First-principles data

a collision-limit estimate on ωB97M-V//PBE0-D3(BJ) predicts that the gas-phase reaction PH2(NEt2) → PH2 + NEt2 (remark: not checked against measurements) has an upper limit of log10 k∞ (k∞ in s⁻¹) at 200 °C of -11.3, an upper limit of log10 k∞ (k∞ in s⁻¹) at 300 °C of -6.1 and an upper limit of log10 k∞ (k∞ in s⁻¹) at 400 °C of -2.4.
a collision-limit estimate on PBE0-D3(BJ) predicts that the gas-phase reaction AlMe2Ph → AlMe2 + Ph (remark: not checked against measurements) has an upper limit of log10 k∞ (k∞ in s⁻¹) at 200 °C of -22.4, an upper limit of log10 k∞ (k∞ in s⁻¹) at 300 °C of -15.2 and an upper limit of log10 k∞ (k∞ in s⁻¹) at 400 °C of -10.1.
a collision-limit estimate on PBE0-D3(BJ) gives the gas-phase reaction Nb(NtBu)Cl3 → Nb(NtBu)Cl2 + Cl (remark: not checked against measurements) an upper limit of log10 k∞ (k∞ in s⁻¹) at 200 °C of -30.6, an upper limit of log10 k∞ (k∞ in s⁻¹) at 300 °C of -22.1 and an upper limit of log10 k∞ (k∞ in s⁻¹) at 400 °C of -16.1.
a collision-limit estimate on CCSD(T)//PBE0-D3(BJ) gives the gas-phase reaction InCl2(NH2) → InCl(NH2) + Cl (remark: not checked against measurements) an upper limit of log10 k∞ (k∞ in s⁻¹) at 200 °C of -23.8, an upper limit of log10 k∞ (k∞ in s⁻¹) at 300 °C of -16.7 and an upper limit of log10 k∞ (k∞ in s⁻¹) at 400 °C of -11.7.
a collision-limit estimate on r2SCAN-D4//PBE0-D3(BJ) predicts that the gas-phase reaction Ta(NEt)(NEtMe)3 → Ta(NEt)(NEtMe)2 + NEtMe (remark: not checked against measurements) has an upper limit of log10 k∞ (k∞ in s⁻¹) at 200 °C of -17.9, an upper limit of log10 k∞ (k∞ in s⁻¹) at 300 °C of -11.2 and an upper limit of log10 k∞ (k∞ in s⁻¹) at 400 °C of -6.4.
a collision-limit estimate on ωB97M(2)//PBE0-D3(BJ) predicts that the gas-phase reaction Ge(SiMe3)4 → Ge(SiMe3)3 + SiMe3 (remark: not checked against measurements) has an upper limit of log10 k∞ (k∞ in s⁻¹) at 200 °C of -13.4, an upper limit of log10 k∞ (k∞ in s⁻¹) at 300 °C of -7.3 and an upper limit of log10 k∞ (k∞ in s⁻¹) at 400 °C of -3.0.
a collision-limit estimate on r2SCAN-D4//PBE0-D3(BJ) gives the gas-phase reaction NbF4(NEt2) → NbF4 + NEt2 (remark: not checked against measurements) an upper limit of log10 k∞ (k∞ in s⁻¹) at 200 °C of -13.0, an upper limit of log10 k∞ (k∞ in s⁻¹) at 300 °C of -7.3 and an upper limit of log10 k∞ (k∞ in s⁻¹) at 400 °C of -3.2.
a collision-limit estimate on ωB97M-V//PBE0-D3(BJ) predicts that the gas-phase reaction SiH2Cl2 → SiHCl2 + H (remark: not checked against measurements) has an upper limit of log10 k∞ (k∞ in s⁻¹) at 200 °C of -25.4, an upper limit of log10 k∞ (k∞ in s⁻¹) at 300 °C of -18.0 and an upper limit of log10 k∞ (k∞ in s⁻¹) at 400 °C of -12.7.